Within DD-RSH-CAM, interstitial hydrogen (H_{i}) in monoclinic La2SiO5 in C2/c is found to have a transition level above valence band (+1/-1) of 4.83 eV and a transition level below conduction band (+1/-1) of 2.46 eV.
A copper vacancy (V_{Cu}) in orthorhombic NaCuTiS3 in Pnma was studied in r2SCAN with HSE06 band edges (remark: further charges may be stable), where its transition level above valence band (0/-1) equals 0.34 eV and its transition level below conduction band (0/-1) equals 0.62 eV.